First-principles data

ScGe (scandium monogermanide) (Cmcm, No. 63), applied [001]–[100] shear of +4.5% | HSE | lowest optical phonon frequency at Γ (imaginary shown as negative): 115.0 cm^-1
BeCd₂S₃ (P3̄m1, No. 164) | r2SCAN+D3(BJ)-ATM | lowest optical phonon frequency at Γ (imaginary shown as negative): -233.2 cm^-1 | mean high-frequency relative permittivity: 8.093 | orientationally averaged refractive index in the long-wavelength limit: 2.845